- LiHg2Si2 in P4/mbm: PBE volume 19.9 Å³/atom
- TaNbMo3 in Cm, +2% uniaxial strain along [010]: PBEsol volume 16.3 Å³/atom
- orthorhombic Al1 As1 Cd3 Ni3 in Pmm2, No. 25, 7.5 GPa: PBEsol volume 14.4 Å³/atom
- Ge5Si in P3m1: rSCAN volume 22.4 Å³/atom
- CsKNiF6 in F-43m: PET-OMAD-S+D3(BJ) (machine-learned potential) volume 16.6 Å³/atom
- trigonal Al2 N1 P1 in P3m1, No. 156: optB88-vdW volume 15.3 Å³/atom
- hexagonal Mo1 Se1 Te1 in P-6m2, No. 187, +1.5% axial strain in the [1-100] direction: PBE+D3(BJ) volume 21.9 Å³/atom
- hexagonal Mo1 Se2 Te2 Ti1 in P-6m2, No. 187: PBE+D3(BJ) volume 22.3 Å³/atom
- Ba2PbSnO6 in Fm-3m, at 6 GPa: MACE-MPA-0 (machine-learned potential) volume 14.9 Å³/atom
- hexagonal Mo3 S8 Sn1 in P-6m2, No. 187, (0001) biaxial strain, ε = +0.5%: rev-vdW-DF2 volume 19.0 Å³/atom
- BaCaW2O8 in I-4: PBEsol volume 14.7 Å³/atom
- tetragonal Ag3 Co1 Cu2 in P4mm, No. 99, 3 GPa: EAM (force field) volume 14.3 Å³/atom